Calculated properties

Compound; System; Theory; Hirshfeld charge on the Mn atom [e]; Hirshfeld charge on the ethyl ligand [e]; Least positive Hirshfeld charge on one carbonyl ligand [e]; Most positive Hirshfeld charge on one carbonyl ligand [e]; Hirshfeld spin population on the Mn atom; Hirshfeld spin population on the ethyl ligand
gaseous MnEt(CO)5⁻; doublet, anion of: pentacarbonyl(ethyl)manganese; ωB97X-D3(BJ); -0.09; -0.24; -0.20; -0.10; 0.36; 0.02